Simulation summary

formula, symmetry, method, density of states within about 0.2 eV of the Fermi level [states/eV per atom], shear modulus (Hill average) [GPa], Young's modulus (Hill average) [GPa], elastic constant C11 [GPa], elastic constant C12 [GPa], elastic constant C13 [GPa]
VMoC, No. 157, GGA-PBEsol, 0.594, 149.2, 382.4, 484.1, 184.7, 207.9